At the AM05 level, Pd7CuAu in Cm shows an average volume per atom of 14.4 Å³ per atom.